Computed values

Q: What does a collision-limit estimate on PBE0-D3(BJ) give for the gas-phase reaction CH3 → CH2 + H (remark: not checked against measurements)?
A: The log10 k∞ (s⁻¹), upper bound, 200 °C is -33.4, the log10 k∞ (s⁻¹), upper bound, 300 °C is -24.7 and the log10 k∞ (s⁻¹), upper bound, 400 °C is -18.5.

Task: estimate the r²SCAN+rVV10 on rev-vdW-DF2 geometries result for an ordered monolayer of the phosphonic acid C18H39O3P (R-PO(OH)2 → RPO3H* + H*, R = octadecyl, H* on a surface anion) on Al2O3(0001) (α phase, clean surface) (3.41 molecules/nm², 2 per cell) (remark: not checked against measurements; protons moved, so the layer isn't quite the equation's product; includes a rearrangement of the surface).
Answer: SAM formation energy per molecule vs the unfunctionalized surface and gas-phase precursor (negative if exothermic) -5.17 eV

Q: What does scalar-relativistic ωB97M-V give for a single gas-phase pair of neutral N and Sn atoms (lowest-energy state found, with respect to the isolated atoms) (remark: not checked against measurements)?
A: The interaction energy ΔE_int at 1.6 Å is -0.857 eV and the interaction energy ΔE_int at 1.8 Å is -2.409 eV.

Q: What does rev-vdW-DF2//r²SCAN+rVV10 give for the etch step *MoO2 + *Cl → MoO2Cl(g) (the Mo is an adatom, and takes Cl from the terrace) on Mo(110) with 5.4 Cl/nm² on the terrace (1.12 nm² supercell) (remark: not checked against measurements; the open-shell product is less sure)?
A: The ΔE_des of the volatile product from its most stable adsorbed configuration located is 4.91 eV.

Q: What does HSE06 (relaxed in HSE06) give for self-trapped holes (peroxide, charge state +2) in amorphous In-Ga-O (In:Ga = 1:1) (in a few-Å radius around an O site at the VB edge, original nearest neighbors Ga 1.85 Å, In 2.02 Å, In 2.22 Å) (remark: a learned potential made the glass; not checked against measurements, and a related check on crystals missed; one site in one model)?
A: The correlation energy U including structural relaxation is -1.16 eV.

Task: estimate the HSE06 result for a vacancy of Zr in monoclinic ZrO2 [P21/c] (net spin 0 μB at charge -2 and 1 μB at charge -3, in a metastable form at charge -2) (remark: one charge is never the lowest (negative U)).
Answer: ΔQ (-2/-3) 5.42 amu^½ Å and maximum atomic displacement between charge states -2 and -3 0.94 Å

Q: What does PBE0-D3(BJ) give for gaseous CH3C(CH2)NH2?
A: The μ is 1.51 D, the HOMO eigenvalue is -5.95 eV, the calculated ΔE_HOMO-LUMO is 5.69 eV, the zero-point correction is 255.4 kJ/mol and the S⦵ at 298 K is 297 J/(mol K).

Q: What does rev-vdW-DF2 give for MoCp adsorbed on Mo/N-terminated β-Mo2N(001)?
A: The d_min(Mo–N), adsorbate Mo to surface N is 1.95 Å, the minimum Mo(ads)-Mo(surf) bond distance is 2.79 Å, the d_max(Mo-C) within the adsorbate is 2.38 Å and the longest C-C bond length in the adsorbate is 1.43 Å.

Q: What does r²SCAN+rVV10 give for hydroxylated wurtzite ZnO(0001) (5.6 bridging OH nm⁻²) after Br substitution of 1.8 OH nm⁻² (1.08 nm² supercell) (remark: a rebuilt layer, which a real surface needn't reach; the polar slab has an unscreened field)?
A: The avg. Bader partial charge prior to modification, surface Zn binding 1 added Br is 1.32 e, the mean net atomic charge (Bader) after modification, surface Zn with 1 added Br neighbours is 1.25 e, the mean interatomic distance, prior to modification, along the Zn–O back bonds that stay intact, for surface Zn binding 1 added Br is 2.022 Å and the post-modification average Zn–O back-bond distance (unbroken bonds) at surface Zn sites with 1 added Br is 1.992 Å.

Task: estimate the r²SCAN-D4/SMD//B3LYP-D4 with no outer waters result for the binding of C2O4²⁻ to [Zn(C2O4)(H2O)4] in water to give [Zn(C2O4)2(H2O)]²⁻ and 3 H2O (ligand, in any protonation state: oxalate) (remark: the same calculation in ωB97M-V/SMD missed its lab check; the method's mean absolute error on like measurements is 8.8 log units).
Answer: log10 of the complex formation constant at 25 °C 11.2

Task: estimate the r²SCAN result for an O vacancy holding one H in amorphous In-Sn-Zn oxide (In:Sn:Zn = 3:1:2) (charge -1, with H bonded to In at 1.95 Å, In at 1.99 Å, and 2.65 Å from the nearest O) (remark: a learned potential made the glass; this method's wavenumbers just missed their lab check).
Answer: maximum harmonic vibrational wavenumber of H 1262 cm-1 and Bader charge of H -0.50 e

Q: What does transition-state theory on rev-vdW-DF2//r²SCAN+rVV10 give for the reaction MoCl5 → MoCl4* + Cl* at a full inhibitor layer of aniline (bound by aniline + OH* → C6H6N* + H2O; 3.9 per nm²) on OH-terminated amorphous Ta2O5 (4.7 OH nm⁻²) (1.27 nm² surface unit cell, gas-phase pressure of 10 Pa) (remark: not checked against measurements; from a constrained structure, not a true saddle; its electronic state is in doubt; one patch of a glass that a learned potential made; other bonds change too; the adsorbed precursor is ionized, so this holds only at about one per cell; the constraint may raise the top; the product can fall back, so it assumes a further step that takes 1 s; the slab has a lower form; with estimated vibrations)?
A: The common logarithm of the net per-site reaction rate in s⁻¹ at 250 °C, competition from other reactions ignored is -19.8, the common logarithm of the net per-site reaction rate in s⁻¹ at 400 °C, competition from other reactions ignored is -18.3 and the common logarithm of the net per-site reaction rate in s⁻¹ at 550 °C, competition from other reactions ignored is -17.4.